Simulation summary

RPBE run on Ta transport along the (10-11)/[1-210] symmetric tilt grain boundary in hexagonal close-packed Ru (remark: the same calculation in r2SCAN missed its lab check) finished: segregation energy referenced to the solute's lowest-energy site in bulk Ru (negative values favor segregation) = -0.35 eV